HSE06 run on Sn_Ga + F near the interface of amorphous Al2O3 on amorphous InGaZnO4, within non-crystalline InGaZnO4, 0.6 Å from interface no. 1 (remark: one site in one model; a metastable level; includes a wider rearrangement of the stack; this method missed its lab check) finished: ε(+2/+1) − E_VBM, a-InGaZnO4 = 1.41 eV